Calculated properties

When YIrGaAl₄ [P4/mmm] is calculated with r2SCAN meta-GGA, the gallium 4p occupation number per atom is 2.2, the barycentre of the filled part of the Ga 4p band referenced to the Fermi energy is -3.07 eV, the aluminum 3p occupation number per atom is 2.0 and the barycentre of the filled part of the Al 3p band referenced to the Fermi energy is -3.92 eV.